Computed values

ordered Hf0.5Zr0.5Ge (space group R-3m)
functional: r2SCAN
resistivity ρ at 300 K: 28.4 micro-ohm cm

Bi2AlScO6 (space group Cm)
functional: sX-LDA
remark: doubtful: it includes the strain energy of another functional's geometry
energy of mixing ΔE_mix (reference states: ScBiO3 and AlBiO3, both in space group C2/m): 26.93 meV per atom

LiHfNO (space group P-6m2)
functional: PBEsol
elastic modulus C13: 63.78 GPa
elastic modulus C44: 102.0 GPa
Poisson's ratio (Hill): 0.326

Al5PBi2Sb2 (space group R3m), +1.6% (0001) biaxial strain, out-of-plane dimension fixed
functional: PBEsol
ΔE vs. the undeformed cell: 5.568 meV per atom
average in-plane stress (tensile positive): 1.901 GPa

RuSrTeO6 (space group P312)
functional: PBEsol
elastic modulus C44: 40.93 GPa
highest spin moment of any atom: 1.232 Bohr magnetons
Poisson's ratio (Hill): 0.307
polycrystalline longitudinal elastic wave velocity vl: 5.441 km/s
shear sound speed (polycrystalline): 2.873 km/s
θD from elastic constants: 395.9 K

Al2PtRu3Ti2 (space group P4/mmm)
functional: PBEsol
DOS within ~0.2 eV of EF: 0.267 states/eV per atom
GH: 108.6 GPa
isotropic Young's modulus in the Voigt–Reuss–Hill (VRH) scheme: 280.6 GPa
elastic modulus C11: 375.8 GPa
elastic modulus C12: 159.2 GPa
elastic modulus C13: 135.5 GPa

TaIrCu (space group Imm2)
functional: SevenNet-0 (machine-learned potential)
remark: without LO-TO splitting
highest optical phonon frequency at Γ: 195 cm-1

ordered Ag2Te0.5Se0.5 (space group P2_1)
functional: r2SCAN+D4
remark: doubtful: it includes the strain energy of another functional's geometry
enthalpy of formation: -0.10 eV per atom

Zn4BeSe4Te (space group Cm)
functional: PBEsol
enthalpy of formation: -0.61 eV per atom

Pb5Si3 (space group P-43m)
functional: optB86b-vdW
enthalpy of formation: 0.51 eV per atom

Zn2AlBiO6 (space group R3), -3% biaxial strain in the (11-20) plane, other dimensions held
functional: PBEsol
remark: doubtful
static dielectric constant: 14.6

AlCrS3 (space group Cmc2_1)
functional: HLE17
average electron effective mass: 0.80 m₀

HgZn3Se2Te2 (space group R3m)
functional: SCAN+rVV10
enthalpy of formation: -0.44 eV per atom

GaHg2AgSe3S (space group Cm)
functional: PBEsol
cell volume per atom: 25.6 Å3/atom

Ga2InAsSb2 (space group P3m1), -3.6% (0001) biaxial strain, out-of-plane dimension fixed
functional: SevenNet-0 (machine-learned potential)
ΔE vs. the undeformed cell: 23.66 meV per atom
average in-plane stress (tensile positive): -3.786 GPa

Al3NiNb2 (space group P6_3/mmc)
functional: PET-OMat-S (machine-learned potential)
enthalpy of formation: -0.51 eV per atom